LAK on r2SCAN geometries run on amorphous-phase InGaZnO4, O atom (neighbours Ga at 1.90 Å (which has 5 O), Zn at 1.98 Å (5 O), In at 2.10 Å (4 O); H at 2.25 Å; 2.25 Å from the defect) at an O vacancy holding two H (charge +1; as two H on metals; the missing O was bonded to 2 In, 1 Ga and 1 Zn; nearest metals In at 2.1 Å, Zn at 2.2 Å, Ga at 2.3 Å, In at 2.7 Å and Zn at 3.1 Å) (remark: a learned potential made the glass; the structure isn't a minimum in HSE06; this form is never the stable one in HSE06) finished: ¹⁷O isotropic hyperfine coupling constant = -46.6 MHz, principal ¹⁷O hyperfine coupling constant of smallest magnitude = -28.1 MHz, intermediate-magnitude principal value of the ¹⁷O hyperfine tensor = -28.9 MHz, largest-magnitude principal value of the ¹⁷O hyperfine tensor = -82.9 MHz